First-principles data

When the reaction OH(surface) + HF(g) → F(surface) + H2O(g) on β-Si3N4(0001) terminated by 6.0 OH and 6.0 NH per nm², after substitution of 0.7 OH per nm² by F (cell area 1.50 nm²) is calculated with r2SCAN+rVV10 (remark: not checked against measurements; the starting surface has a lower form), the mean energy of reaction for building up this coverage from zero is -0.35 eV.

We ran HSE06 on r2SCAN geometries on an O atom (bonded to 1 Ga and 3 Zn; 2.60 Å from the defect) at interstitial H (charge -1; as H on metal; nearest metals Ga at 1.6 Å, In at 2.2 Å, Zn at 2.5 Å, In at 3.4 Å and Ga at 3.5 Å) in a-InGaZnO (In:Ga:Zn = 1:1:4) (remark: such values missed their lab check; a learned potential made the glass; usually not the lowest form at this charge; includes a lasting rearrangement of the glass) and found that its ¹⁷O quadrupole coupling C_Q (eQV_zz/h) is -1.71 MHz.

We ran PBE0-D3(BJ)//ωB97X-D3(BJ) on the gas-phase dissociative ionization e⁻ + Ru(CO)4(thf) → Ru(CO)3(thf)⁺ + CO + 2 e⁻ (thf: tetrahydrofuran) (remark: not checked against measurements) and found that its thermodynamic threshold energy at 0 K is 7.78 eV.

When a Ga atom (bonded to 4 O; 3.34 Å from the defect) at interstitial H (charge -1; as H on metal; nearest metals Zn at 1.6 Å, In at 1.8 Å, Zn at 3.0 Å, Ga at 3.2 Å and In at 3.3 Å) in a-InGaZnO4 (cooling rate 270 K/ps) is calculated with HSE06 on r2SCAN geometries (remark: such values missed their lab check; a learned potential made the glass; usually not the lowest form at this charge; includes a lasting rearrangement of the glass), the C_Q(⁷¹Ga) is 27.5 MHz.

We ran r2SCAN+rVV10//rev-vdW-DF2 on the reaction CH3CC* + O* → CH2CC* + OH* on Cu(111) (remark: the same calculation in rev-vdW-DF2 missed its lab check) and found that its ΔE‡ from the separately adsorbed reactants is 0.58 eV.

We ran HSE on In_Al in alpha-Al2O3 (space group R-3c) (charge -1, spin 1/2, about C3 symmetry, nucleus: O with 3 Al at 1.82 to 1.93 Å and 1 In at 2.34 Å, 2.34 Å from the atom with the most spin, mean of 3 alike) (remark: this charge is never the stable one) and found that its oxygen-17 hyperfine interaction tensor eigenvalue closest to zero is -28.9 MHz, its principal component of A(¹⁷O) with the second-largest magnitude is -28.9 MHz, its ¹⁷O principal hyperfine coupling constant (largest in magnitude) is -38.4 MHz and its core contribution to the ¹⁷O Fermi contact term is 1.91 MHz.

When the reaction EtOH → OEt* + H* (by O-H scission; EtOH = ethanol) on bare C54-TiSi2(001) (1.57 nm² cell, gas at 10 Pa) is calculated with transition-state theory on optB88-vdW//r2SCAN+rVV10 (remark: r2SCAN+rVV10 missed its lab check on sticking probabilities; assumes that the H is carried off; other bonds change too; the slab has a lower form), the log10 of the net rate per site in s⁻¹ at 150 °C, for this reaction in the absence of competing ones is 4.6, the log10 of the net rate per site in s⁻¹ at 250 °C, for this reaction in the absence of competing ones is 4.5, the log10 of the net rate per site in s⁻¹ at 350 °C, for this reaction in the absence of competing ones is 4.5 and the log10 of the net rate per site in s⁻¹ at 450 °C, for this reaction in the absence of competing ones is 4.5.

When the gas-phase dissociation AlMe3(PH3) → AlMe3 + PH3 is calculated with B2GP-PLYP-D3(BJ)//ωB97X-D3(BJ) (remark: not checked against measurements), the D_0 is 0.45 eV.

When Lu5Ir2 (space group C2/c) (crystal structure from r²SCAN, cell edges b, c, a in order of increasing length) is calculated with PBEsol + Boltzmann transport with a constant mean free path (remark: the same calculation in r2SCAN missed its lab check), the apparent carrier density 1/(e·abs(⟨R_H⟩)) at 295 K is 1.26 ×10²² cm⁻³ and the Hall mobility at 295 K divided by the mean free path in nm is 1.72 cm²/Vs.

When the gas-phase reaction TiCl3(OEt) → TiCl3(OH) + C2H4 is calculated with PBE0-D3(BJ) (remark: not checked against measurements), the 298 K reaction enthalpy is 95.0 kJ/mol and the ΔS_rxn at 298 K and 1 bar is 164 J/(mol K).

We ran GGA-PBEsol on the Cd solute atom at the (111) surface of Ni (space group Fm-3m) (non-reconstructed (557) slab, (100)-type close-packed steps, terraces 12.0 Å across, Cd_ad in a terrace hcp site, line density 1/(7.3 Å) parallel to the step) (remark: not checked against measurements; on a coarse k-mesh) and found that its relative energy (lowest-energy terrace adatom site set to zero) is 0.01 eV.

We ran B2GP-PLYP-D3(BJ)//ωB97X-D3(BJ) on the gas-phase dissociative electron attachment e⁻ + Al(acac) → Al + acac⁻ (acac: acetylacetonato) (remark: not checked against measurements) and found that its thermodynamic threshold energy at 0 K is 2.44 eV.